DFT results

a 4-layer stack of BN in Ab Ca Ab Ba stacking, sites lettered from the bottom, anions in capitals; r2SCAN+rVV10 (remark: not checked against measurements); VBM relative to the vacuum level above (at 0.95 of the way from Γ to K) -6.014 eV; layer-projected weight of the valence band maximum (VBM) on layer 1 from the bottom 13 %; layer-projected weight of the valence band maximum (VBM) on layer 2 from the bottom 77 %; layer-projected weight of the valence band maximum (VBM) on layer 3 from the bottom 8 %; layer-projected weight of the valence band maximum (VBM) on layer 4 from the bottom 2 %; CB edge position (M point) vs. top vacuum level -1.156 eV
a 5-layer stack of WS2 in AbA BcB CaC AbA BaB stacking, sites lettered from the bottom, anions in capitals; rev-vdW-DF2 with spin-orbit coupling (remark: not checked against measurements); absolute Γ-point VBM position (referenced to the vacuum above) -5.401 eV; layer-projected weight of the valence band maximum (VBM) on layer 1 from the bottom 1 %; layer-projected weight of the valence band maximum (VBM) on layer 2 from the bottom 11 %; layer-projected weight of the valence band maximum (VBM) on layer 3 from the bottom 34 %; layer-projected weight of the valence band maximum (VBM) on layer 4 from the bottom 42 %; layer-projected weight of the valence band maximum (VBM) on layer 5 from the bottom 12 %
MoS$_2$/MoS$_2$/WS$_2$ trilayer (bottom to top) with AbA BaB AbA stacking, stacking sequence read from the bottom up, capital letters denote anions, lattice-matched by strain; optB86b-vdW (remark: not checked against measurements); E$_v$ vs. top-surface vacuum level -5.518 eV; conduction-band minimum (CBM) measured from the upper-surface vacuum level -4.416 eV
parallel bilayer of SnS2 on H-MoTe2 in AbA CaB stacking, stacking sequence read from the bottom up, capital letters denote anions, lattice-matched by strain; HSE06 on r2SCAN+rVV10 geometries (remark: not checked against measurements); K-point valence band edge referenced to the upper vacuum level -5.236 eV; layer-projected weight of the valence band maximum (VBM) on layer 1 from the bottom 100 %; layer-projected weight of the valence band maximum (VBM) on layer 2 from the bottom 0.00 %; CB edge position (M point) vs. top vacuum level -4.878 eV; CBM weight on layer 1 from the bottom 1 %; CBM weight on layer 2 from the bottom 99 %
a parallel bilayer of InSe in AbbA BccB stacking, at -2% biaxial strain, sites lettered from the bottom, anions in capitals; rev-vdW-DF2 (remark: not checked against measurements); E$_v$ vs. top-surface vacuum level -5.952 eV; conduction-band minimum (CBM) measured from the upper-surface vacuum level -4.686 eV
an antiparallel bilayer of ZrS2 on GaSe in AbbA CbA stacking, sites lettered from the bottom, anions in capitals, strained to a common lattice; r2SCAN+rVV10 (remark: not checked against measurements); VBM relative to the vacuum level above (at 0.17 of the way from Γ to K) -6.065 eV; layer-projected weight of the valence band maximum (VBM) on layer 1 from the bottom 90 %; layer-projected weight of the valence band maximum (VBM) on layer 2 from the bottom 10 %; CB edge position (M point) vs. top vacuum level -5.250 eV; CBM weight on layer 1 from the bottom 1 %; CBM weight on layer 2 from the bottom 99 %
heterobilayer of MoS$_2$ stacked on polar α-In$_2$Se$_3$, √7×√7 on 2×2 cells, rotated by 19°, the polar layer strained to fit, the polar layer's dipole away from MoS2, which lies on its sixfold side; HSE06 on r2SCAN+rVV10 geometries (remark: not checked against measurements); valence band maximum relative to the vacuum above (at K in the supercell's folded zone) -6.384 eV; layer-projected weight of the valence band maximum (VBM) on layer 1 from the bottom 0.00 %; layer-projected weight of the valence band maximum (VBM) on layer 2 from the bottom 100 %; conduction band minimum at the supercell Γ point relative to the vacuum level above -5.654 eV; CBM weight on layer 1 from the bottom 92 %; CBM weight on layer 2 from the bottom 8 %
WSe$_2$(bottom)/MoSe$_2$(middle)/WSe$_2$(top) trilayer in AbA BaB AbA registry, stacking sequence read from the bottom up, capital letters denote anions, lattice-matched by strain; LDA (remark: not checked against measurements); E$_v$ vs. top-surface vacuum level -5.170 eV; conduction-band minimum (CBM) measured from the upper-surface vacuum level -4.180 eV
parallel bilayer of ZrS2 on H-MoTe2 in AbA CaB stacking, stacking sequence read from the bottom up, capital letters denote anions, lattice-matched by strain; LDA (remark: not checked against measurements; rough, as the gap is nearly or fully closed); E$_v$ vs. top-surface vacuum level -5.616 eV; conduction-band minimum (CBM) measured from the upper-surface vacuum level -5.714 eV
a 4-layer stack of WSe2 in AbA BcB AbA BcB stacking, sites lettered from the bottom, anions in capitals; rev-vdW-DF2 (remark: not checked against measurements); E$_v$ vs. top-surface vacuum level -5.126 eV; conduction-band minimum (CBM) measured from the upper-surface vacuum level -4.026 eV
5-layer stack of MoS2 in AbA BcB CaC AcA BaB stacking, sites labeled bottom to top, uppercase for anions and lowercase for cations; HSE06 on r2SCAN+rVV10 geometries (remark: not checked against measurements); absolute Γ-point VBM position (referenced to the vacuum above) -5.727 eV; layer-projected weight of the valence band maximum (VBM) on layer 1 from the bottom 3 %; layer-projected weight of the valence band maximum (VBM) on layer 2 from the bottom 21 %; layer-projected weight of the valence band maximum (VBM) on layer 3 from the bottom 40 %; layer-projected weight of the valence band maximum (VBM) on layer 4 from the bottom 30 %; layer-projected weight of the valence band maximum (VBM) on layer 5 from the bottom 6 %
a bilayer of H-MoSTe (S-Mo-Te from the bottom) on MoSe2 in AbA BcB stacking, sites lettered from the bottom, anions in capitals, strained to a common lattice; optB86b-vdW (remark: not checked against measurements); E$_v$ vs. top-surface vacuum level -3.889 eV; conduction-band minimum (CBM) measured from the upper-surface vacuum level -3.479 eV
AbC/AcB structure of antiparallel (AP) bilayer HfSe$_2$, sites labeled bottom to top, uppercase for anions and lowercase for cations; rev-vdW-DF2 (remark: not checked against measurements); E$_v$ vs. top-surface vacuum level -5.581 eV; conduction-band minimum (CBM) measured from the upper-surface vacuum level -5.173 eV
an antiparallel bilayer of HfS2 in AbC AcB stacking, under a vertical pressure of 4 GPa, sites lettered from the bottom, anions in capitals; rev-vdW-DF2 (remark: not checked against measurements); E$_v$ vs. top-surface vacuum level -6.458 eV; conduction-band minimum (CBM) measured from the upper-surface vacuum level -5.340 eV
ML NbOI$_2$ (NbOI$_2$ structure), at +2% strain along the metal-oxygen chain axis with the other axis held, relaxed from a polar start; PBEsol with spin-orbit coupling (remark: not checked against measurements); absolute Γ-point VBM position (referenced to the vacuum above) -5.203 eV; Γ-valley conduction band edge E$_c$ relative to the vacuum level on the upper side -4.335 eV
a parallel bilayer of GaSe in AbbA BccB stacking, sites lettered from the bottom, anions in capitals; rev-vdW-DF2 (remark: not checked against measurements); E$_v$ vs. top-surface vacuum level -5.681 eV; conduction-band minimum (CBM) measured from the upper-surface vacuum level -4.309 eV
single-layer WSe$_2$ capped with one H-WSTe layer (Te-W-S, S outermost) in AbA-CaC stacking order, stacking sequence read from the bottom up, capital letters denote anions, lattice-matched by strain; HSE06 on r2SCAN+rVV10 geometries (remark: not checked against measurements); absolute Γ-point VBM position (referenced to the vacuum above) -6.161 eV; layer-projected weight of the valence band maximum (VBM) on layer 1 from the bottom 3 %; layer-projected weight of the valence band maximum (VBM) on layer 2 from the bottom 97 %; E$_{CBM}$ at K w.r.t. the vacuum above the top surface -5.003 eV; CBM weight on layer 1 from the bottom 100 %; CBM weight on layer 2 from the bottom 0.00 %
two-layer MoSe$_2$/MoSSe heterostack (bottom to top: MoSe$_2$, then Se-Mo-S, on sites AbA BaB), stacking sequence read from the bottom up, capital letters denote anions, lattice-matched by strain; LDA (remark: not checked against measurements); E$_v$ vs. top-surface vacuum level -6.019 eV; conduction-band minimum (CBM) measured from the upper-surface vacuum level -4.899 eV
monolayer SnS$_2$ on monolayer GaS in antiparallel AbbA CbA stacking, stacking sequence read from the bottom up, capital letters denote anions, lattice-matched by strain; rev-vdW-DF2 with spin-orbit coupling (remark: not checked against measurements); VBM relative to the vacuum level above (at 0.24 of the way from Γ to K) -6.321 eV; layer-projected weight of the valence band maximum (VBM) on layer 1 from the bottom 89 %; layer-projected weight of the valence band maximum (VBM) on layer 2 from the bottom 11 %; CB edge position (M point) vs. top vacuum level -5.395 eV; CBM weight on layer 1 from the bottom 3 %; CBM weight on layer 2 from the bottom 97 %
antiparallel bilayer of MoSe2 in AbA BaB stacking, sites labeled bottom to top, uppercase for anions and lowercase for cations; rev-vdW-DF2 with spin-orbit coupling (remark: not checked against measurements); absolute Γ-point VBM position (referenced to the vacuum above) -5.351 eV; layer-projected weight of the valence band maximum (VBM) on layer 1 from the bottom 50 %; layer-projected weight of the valence band maximum (VBM) on layer 2 from the bottom 50 %; vacuum-aligned CBM at fractional position 0.53 along Γ→K (top-side vacuum reference) -4.193 eV; CBM weight on layer 1 from the bottom 50 %; CBM weight on layer 2 from the bottom 50 %
2D Ga$_2$Se$_3$ monolayer of the α-In$_2$Se$_3$ structure type, +2% in-plane biaxial strain, relaxed starting from a polar phase, metal coordination number 4 in the lower sublayer and 6 in the upper; HSE06 on r2SCAN+rVV10 geometries (remark: not checked against measurements; another form is lower than the polar one); VB maximum at 0.33 of the Γ-to-M segment (upper vacuum level set to zero) -6.768 eV; Γ-valley conduction band edge E$_c$ relative to the vacuum level on the upper side -5.073 eV
single-layer SnTe with the SnS-type structure, +4% uniaxial armchair strain, no in-plane Poisson relaxation, optimization started from the polar phase; r2SCAN (remark: not checked against measurements); E$_v$ vs. top-surface vacuum level -4.486 eV; conduction-band minimum (CBM) measured from the upper-surface vacuum level -3.282 eV
two-quintuple-layer α-In$_2$Se$_3$ slab with stacking sequence AbBcA-BaCcB and both tetrahedral sides turned away from the van der Waals gap, under +4% biaxial strain, stacking listed bottom to top, anions in uppercase; r2SCAN+rVV10 (remark: not checked against measurements); VBM relative to the vacuum level above (at 0.44 of the way from Γ to K) -5.306 eV; layer-projected weight of the valence band maximum (VBM) on layer 1 from the bottom 50 %; layer-projected weight of the valence band maximum (VBM) on layer 2 from the bottom 50 %; Γ-valley conduction band edge E$_c$ relative to the vacuum level on the upper side -4.752 eV; CBM weight on layer 1 from the bottom 51 %; CBM weight on layer 2 from the bottom 49 %
ML SnS (SnS structure), +4% zigzag strain, transverse lattice parameter fixed, optimized from a polar starting geometry; r2SCAN+rVV10 (remark: not checked against measurements); absolute Γ-point VBM position (referenced to the vacuum above) -5.043 eV; conduction band minimum relative to the vacuum above (at 0.79 of the way from Γ to X) -3.098 eV